PdPtTe2O6 (space group P-1) by revM06 (remark: doubtful: it includes the strain energy of another functional's geometry) → mixing enthalpy with respect to P21/m PdTeO$_3$ and P21/m PtTeO$_3$ -1.316 meV per atom